Simulation summary

Task: estimate the RPBE on rescaled rev-vdW-DF2 geometries result for an interstitial N atom beneath the W(110) surface (1.8 N atoms/nm², lowest-energy site 2.15–4.3 Å below the surface) (remark: the same calculation in rev-vdW-DF2 missed its lab check on pure metals).
Answer: absorption energy of N relative to NH3(g) − 3/2 H2(g) (negative = exothermic) 2.55 eV and E − E(N on surface) 3.30 eV

Q: What does RPBE on rescaled rev-vdW-DF2 geometries give for an interstitial B atom beneath the Rh(111) surface (1.8 B atoms/nm², lowest-energy site 2.15–4.3 Å below the surface) (remark: the same calculation in rev-vdW-DF2 missed its lab check on pure metals)?
A: The absorption energy of B relative to BH3(g) − 3/2 H2(g) (negative = exothermic) is -1.08 eV and the E − E(B on surface) is -0.03 eV.

Task: estimate the r²SCAN+rVV10 on rescaled rev-vdW-DF2 geometries result for interstitial carbon just below the Ni/Si-terminated (111) surface of NiSi (axes b < a < c, 1.3 C atoms/nm², most stable site up to 2.15 Å deep) (remark: the same calculation in rev-vdW-DF2 missed its lab check on pure metals; a host atom moved far off its site).
Answer: ΔE_abs of C vs. gas-phase CH4 − 2 H2 (negative = exothermic) 3.02 eV and E − E(C on surface) 0.99 eV

Task: estimate the rev-vdW-DF2 result for interstitial chlorine just below the Al/Sc-terminated (111) surface of Al3Sc (1.1 Cl atoms/nm², lowest-energy site 2.15–4.3 Å below the surface) (remark: this method missed its lab check on pure metals; a host atom moved far off its site).
Answer: absorption energy of chlorine with respect to gaseous HCl minus half a molecule of H2 (negative values are exothermic) 3.19 eV and E − E(Cl on surface) 4.88 eV